DFT results

1. cubic ReO3 (Pm-3m), +1.5% uniaxial strain along [111]: PBEsol+SOC density of electronic states g(E) within roughly 0.2 eV on either side of the Fermi level 0.220 states/eV per atom, average Fermi velocity 8.387 10⁵ m/s
2. hexagonal GePtZr (P$\bar{6}$m2, No. 187): GGA-PBEsol density of electronic states g(E) within roughly 0.2 eV on either side of the Fermi level 0.386 states/eV per atom, average Fermi velocity 5.346 10⁵ m/s, energy difference ΔE with respect to the F$\bar{4}$3m phase 38.97 meV atom⁻¹